Within r²SCAN, a dilute B solute on Ge's site in EuZn2Ge2 (P4/nmm) is found to have a heat of solution at saturation of 1.66 eV and a change of volume of -17.0 Å³ per solute atom.
Within HSE06, the (111) face of cubic rubidium hexabromotitanate(IV) (Rb$_2$TiBr$_6$) (Fm$\bar{3}$m) (terminated by RbBr$_3$ over Ti, from the bulk band edges) is found to have an electron affinity of 4.1 eV.
Within HSE06, a $\mathrm{Be_{Si}}$-$\mathrm{F_{i}}$ pair in 4H-silicon carbide (remark: the host may rearrange around Be_Si–F_i(+1); Be_Si–F_i can rearrange into a lower defect) is found to have a binding energy (positive if they attract) (Be_Si(0) + F_i(+1) → Be_Si–F_i(+1)) of 2.66 eV.
Within HSE06, a (01-1)-oriented triclinic CoSeO4·5H2O surface (P-1) (terminated by H (out of OH3), with H (out of OH), O, half a layer of O, H, H, half a layer of O, O (out of OH), SeH, OH2 (out of OH3) and H beneath, from the bulk band edges) is found to have an electron affinity of 2.4 eV.
The (110) face of cubic HfNiIrAl (F$\bar{4}$3m) (terminated by HfNiIrAl over HfNiIrAl) was studied in r²SCAN, where its moment within spheres of topmost atoms (Ni) equals 0.06 μB.
Within r²SCAN, neutral $\mathrm{Vac_{Ga}}$ in tetragonal gallium monoxide (GaO) (P4$_1$2$_1$2) (gallium-rich environment) is found to have a formation energy of 5.5 eV.
Within r2SCAN with HSE06 band edges, $\mathrm{Al_{Ga}}$ in tetragonal ordered Ga$_{0.5}$Al$_{0.5}$P (P$\bar{4}$m2) (at the allowed chemical potentials that minimize its formation energy) is found to have a formation energy with Fermi level at valence band top (charge 0) of -0.02 eV.
Li3Sb2(PO4)3 (P21/c) was studied in r²SCAN, where its calculated least direct gap with spin-orbit coupling equals 4.28 eV.
$\mathrm{Li_{i}}$ in rock-salt barium telluride was studied in HSE06, where its transition level above valence band (+1/0) equals 2.26 eV and its transition level below conduction band (+1/0) equals 0.04 eV.
The (010) face of monoclinic KSbS$_2$ (C2/c) (terminated by K over Sb) was studied in r2SCAN+rVV10, where its surface energy equals 0.3 J/m².
The (001) face of monoclinic K$_2$Mn$_3$S$_4$ (P2/c) (terminated by a half layer of K over Mn) was studied in r²SCAN, where its filled surface states above valence top equals 0.45 eV, its empty surface states below conduction bottom equals 0.42 eV and its tensile surface stress averaged over directions equals -0.5 N/m.
The (11-20) surface of Sc3Rh4Cu (R-3m) (ending in Sc3Rh4Cu over Sc3Rh4Cu) was studied in r²SCAN, where its surface energy equals 1.8 J/m².
The (10$\bar{1}$2) face of trigonal GeAsTe$_3$ (P$\bar{3}$1m) (terminated by Te over Te, GeAs, Te and Te, from the bulk band edges) was studied in r2SCAN+rVV10, where its ionization energy equals 4.8 eV.
The (100) face of tetragonal Sr$_2$GaSbO$_6$ (I4/m) (terminated by 2 O over Sr$_2$GaSbO$_2$) was studied in r²SCAN, where its filled surface states above valence top equals 0.72 eV, its empty surface states below conduction bottom equals 0.11 eV and its tensile surface stress averaged over directions equals 0.5 N/m.
Paired Ca-on-Mg and Mg-on-Ca antisites in huntite CaMg$_3$(CO$_3$)$_4$ (charge: 0) was studied in r²SCAN, where its energy to exchange two nearby atoms equals 1.25 eV.
Within PBE0, Li on Ga's site next to Zn on Ga's site in β-Ga2O3 (C2/m) is found to have a transition level above valence band (0/-1) of 2.01 eV, a transition level above valence band (-1/-2) of 2.21 eV and a transition level above valence band (-2/-3) of 2.68 eV.
Within r2SCAN+rVV10, neutral $\mathrm{Vac_{Th}}$ in rhombohedral Th$_8$Co$_3$IrSe$_4$ (R$\bar{3}$m) (Wyckoff position 18h (0.16, 0.84, 0.1), in the Th-rich limit) is found to have a unrelaxed formation energy of 3.78 eV and a change of net moment of 0.0 μB.
The (112) face of orthorhombic CaPdIn$_4$ (Cmcm) (terminated by In over Pd) was studied in r²SCAN, where its tensile surface stress averaged over directions equals 0.9 N/m.
Within r²SCAN, the (100) surface of MnNbVSe4 (Cm) (ending in half a plane of Mn over Se, Se and V) is found to have a work function of 3.6 eV.
Within HSE06, the (001) face of marcasite lithium superoxide (terminated by a half layer of LiO$_2$ over LiO$_2$, from the bulk band edges) is found to have an ionization energy of 6.0 eV.
The (103) surface of HoOs2Si2 (I4/mmm) (ending in Os over Si) was studied in r²SCAN, where its outer atoms move out from slab middle (Os) equals -0.12 Å.
Within r2SCAN+U, the (110) face of groatite (NaCaMn$_2$(HPO$_4$)$_2$(PO$_4$)) (terminated by O over NaMnO, from the bulk band edges) is found to have an electron affinity of 0.9 eV.
C on N's site next to Ca on Ga's site in wurtzite GaN (P63mc) was studied in r²SCAN, where its lowest energy found relative to the nearest pair (charge -2, 3.23 Å apart) equals -1.22 eV, its lowest energy found relative to the nearest pair (charge -2, 3.73 Å apart) equals -1.06 eV, its lowest energy found relative to the nearest pair (charge -2, 3.74 Å apart) equals -1.02 eV and its lowest energy found relative to the nearest pair (charge -2, 4.54 Å apart) equals -0.98 eV.
A $\mathrm{F_{O}}$-$\mathrm{F_{O}}$ pair in wurtzite beryllium oxide was studied in PBE0 (remark: F_O–F_O(-4) may not be converged; the host may rearrange around F_O–F_O(-4); some electrons of F_O(-3) may be the host's own), where its binding energy (positive if they attract) (F_O(-3) + F_O(-1) → F_O–F_O(-4)) equals 1.23 eV.
Within r²SCAN, triclinic ordered Hf$_{0.875}$Ti$_{0.125}$O$_2$ (P1) is found to have a formation energy of -3.7 eV per atom.
The (101) face of tetragonal lanthanum copper oxytelluride (LaCuOTe) (P4/nmm) (terminated by Te over CuO) was studied in r²SCAN, where its outer atoms move out from slab middle (Te) equals 0.12 Å.
$\mathrm{O_{N}}$ in orthorhombic LaCuHf$_2$N$_4$ (Cmcm) (4c site (0, 0.44, 0.25)) was studied in HSE06 (remark: further charges may be stable), where its transition level above valence band (+1/0) equals 1.01 eV and its transition level below conduction band (+1/0) equals 0.00 eV.
Within HSE06, Li migration by the interstitial mechanism in ZrSiO4 (I41/amd) (zircon-type, charge +1) is found to have a migration barrier (along [0 0 1]) of 0.08 eV.
Ni on Ta's site in Sr2YTaO6 (P21/c) was studied in r2SCAN with HSE06 band edges, where its zero phonon line (hole capture at charge -2) equals 2.96 eV, its relaxation energy (hole capture at charge -2) equals 1.01 eV, its mean phonon energy (hole capture at charge -2) equals 58 meV, its lower bound on the Huang Rhys factor (hole capture at charge -2) equals 17.3, its classical barrier to nonradiative capture (hole capture at charge -2) equals 0.93 eV and its emission peak if radiative (hole capture at charge -2) equals 1.94 eV.
Within r2SCAN+rVV10, the (101) face of monoclinic CH$_3$NH$_3$AsO$_2$·H$_2$O (P2$_1$) (terminated by a half layer of H over 2 H, N (out of HN) and C, from the bulk band edges) is found to have an electron affinity of 0.5 eV.
Within r2SCAN+U, the (110) surface of NiGa2O4 (Imma) (ending in half a plane of Ga over NiGaO4) is found to have a filled surface states above valence top of 0.27 eV and a tensile surface stress averaged over directions of -0.1 N/m.
Within r2SCAN+rVV10 with HSE06 band edges, Co on Sb's site in CaAgSbTe3 (P21/m) (in the growth that favours it most) (remark: further charges may be stable) is found to have a formation energy with Fermi level in mid gap of 0.88 eV.